Computed values

one CO2 molecule on free-standing monolayer h-BN with a 13-atom hole of the three rings about one B, singly H-terminated at all 9 rim atoms, at the penetration transition state by r2SCAN+rVV10 → ω_max of the guest (harmonic, fixed sheet) 2412 1/cm, 2nd highest harmonic wavenumber of the guest with the sheet frozen 1356 1/cm, 3rd highest harmonic wavenumber of the guest with the sheet frozen 643 1/cm, 4th highest normal-mode frequency of the guest in the harmonic, frozen-sheet approximation 641 1/cm